Computed values

Within BLYP, InCuNiNb (space group F-43m, no. 216) (remark: without LO-TO splitting) is found to have a highest Γ-point phonon frequency of 172 cm⁻¹.
In4SnS7 (space group P-3m1, no. 164) (in the SnIn4Se7 lattice) was studied in r2SCAN+rVV10 (remark: without LO-TO splitting), where its highest Γ-point phonon frequency equals 259 cm⁻¹.
KRb2At3 (space group P-3m1, no. 164) was studied in DFT-PBEsol (remark: without LO-TO splitting), where its highest Γ-point phonon frequency equals 110 cm⁻¹.
Mn2AlGe (space group I4mm) (on the lattice of Mn2GaGe) was studied in DFT (r2SCAN) (remark: doubtful: the cells may be in different spin or electronic states, so their differences needn't come from the stated change; without LO-TO splitting), where its highest Γ-point phonon frequency equals 364 cm⁻¹.